DFT results

Q: What does DFT-r2SCAN give for monoclinic U$_2$CrS$_6$ in No. 14?
A: The states at Fermi level with spin-orbit coupling is 0.42 per eV per atom.

Task: estimate the DFT-r2SCAN result for orthorhombic Ir$_7$Fe$_5$ in No. 65.
Answer: states at Fermi level with spin-orbit coupling 0.74 per eV per atom and cohesive energy with spin-orbit coupling 5.71 eV/atom

Q: What does DFT-r2SCAN give for SrSn4 in Cmcm?
A: The states at Fermi level with spin-orbit coupling is 0.45 per eV per atom.

Task: estimate the DFT-r2SCAN result for tetragonal IrUSi$_3$ in No. 107.
Answer: states at Fermi level with spin-orbit coupling 0.44 per eV per atom

Q: What does DFT-r2SCAN give for tetragonal Sn$_3$Pd$_4$La$_2$Ge in No. 115?
A: The states at Fermi level with spin-orbit coupling is 0.55 per eV per atom.

Task: estimate the DFT-r2SCAN result for orthorhombic Pt$_2$CaSi in No. 62.
Answer: states at Fermi level with spin-orbit coupling 0.33 per eV per atom and cohesive energy with spin-orbit coupling 5.25 eV/atom

Q: What does DFT-r2SCAN give for orthorhombic Ga$_9$Ir$_4$Sc$_{11}$ in No. 65?
A: The states at Fermi level with spin-orbit coupling is 0.44 per eV per atom.

Task: estimate the DFT-r2SCAN result for trigonal PuCrAgO$_6$ in No. 163.
Answer: states at Fermi level with spin-orbit coupling 0.35 per eV per atom